Calculated properties

## initially bare Si(100), with buckled dimers (p(2×2)), then modified (added HBr: 6.8 per nm²), recoil ejection of Br from the surface, kick along the outward normal to the Br atom, which has 1 Br-Si bond to the surface and is outermost, 1.18 nm² cell at 0 K, one trajectory after a recoil of 4.076 eV, the departing fragment being the kicked atoms with any ligands that hung on them, less any that have broken away
r2SCAN molecular dynamics results
remark: may be off, as the trajectory didn't conserve energy well
sphere-projected magnetic moment of the leaving fragment at 583.79 fs: 0.08 Bohr magnetons
sphere-projected magnetic moment of the leaving fragment at 823.59 fs: 0.08 Bohr magnetons

## hydroxylated monoclinic HfO2(001), with 7.6 bridging OH per nm², then modified (OH replaced by Cl: 5.7 per nm²), recoil ejection of HfCl from the surface, Hf at z_top − 2.52 Å (z_top = highest atom), HfCl kicked as one unit along the outward normal with its shared ligands, bonded to the surface via 4 Hf-O, 1 Hf-Cl and 1 Cl-Hf, A = 1.06 nm², T = 0 K, 13.77 eV recoil, single trajectory, fragment = kicked atoms + ligands that went with them − any that came off
r2SCAN molecular dynamics results
remark: may be off, as the trajectory didn't conserve energy well
sphere-projected magnetic moment of the leaving fragment at 14.8 fs: 0.00 Bohr magnetons
sphere-projected magnetic moment of the leaving fragment at 31.3 fs: 0.00 Bohr magnetons
sphere-projected magnetic moment of the leaving fragment at 50.8 fs: 0.00 Bohr magnetons
sphere-projected magnetic moment of the leaving fragment at 74.8 fs: 0.00 Bohr magnetons
sphere-projected magnetic moment of the leaving fragment at 106.3 fs: 0.00 Bohr magnetons
sphere-projected magnetic moment of the leaving fragment at 152.8 fs: 0.00 Bohr magnetons